Computed values

Formula  Space group  Case  Functional  Result
cubic V6GeSi  Pm-3  -  HSE12s  DOS within ~0.2 eV of E_F 1.153 states/eV per atom
cubic Co3VTe4  P-43m  -  PET-OMat-S (machine-learned potential)  V/N 23.1 Å3/atom
rhombohedral SnIn5Ni6  R32  under +1.5% shear between [0001] and [1-100]  AM05  DOS within ~0.4 eV of E_F 0.544 states/eV per atom
orthorhombic GaLi2  Cmcm  -2% uniaxial strain parallel to [010]  r2SCAN meta-GGA  DOS within ~0.2 eV of E_F 0.212 states/eV per atom; strain energy 1.077 meV atom⁻¹; uniaxial stress σ (positive in tension) -1.159 GPa
tetragonal xenon difluoride  I4/mmm  under 2 GPa pressure  DSH+SOC  calculated smallest valence-to-conduction band gap at the same k-point 6.420 eV
orthorhombic GaAgSeTe  I212121  -  TPSSh  calculated smallest valence-to-conduction band gap at the same k-point 1.084 eV
trigonal Cd2Au2YMg  P-3m1  ε_biax = +0.5% in the (0001) plane  r2SCAN+rVV10  V/N 20.9 Å3/atom
tetragonal Ga2NiRhSr  I-4m2  -  rSCAN  V/N 18.7 Å3/atom
tetragonal Cd2Pt2La  I4/mmm  at the lattice parameters of LaPt2Sn2  HSE06 hybrid DFT  DOS within ~0.2 eV of E_F 0.506 states/eV per atom
trigonal Rh9Ta2Zr  P-3m1  -  PET-OMat-S (machine-learned potential)  V/N 15.0 Å3/atom
orthorhombic YBa3  Cmmm  -  HISS  V/N 54.8 Å3/atom
cubic MoMgSrBaO6  F-43m  under 20 GPa pressure  r2SCAN+SOC  V/N 11.5 Å3/atom
Sr6As3I2Cl  C2/m  -  DFT (PBEsol)  V/N 33.3 Å3/atom
hexagonal WC  P-6m2  -1.5% biaxial strain in the (11-20) plane  PET-MAD-S 1.6 (machine-learned potential)  strain energy 11.95 meV atom⁻¹; mean in-plane stress (negative in compression) -12.14 GPa
tetragonal Al3AgFe2  P4/mmm  -  PET-OMat-S (machine-learned potential)  V/N 13.4 Å3/atom
trigonal GaIn2Te2Se  P-3m1  ε_biax = +3% in the (11-20) plane  HSE06 hybrid DFT  V/N 27.6 Å3/atom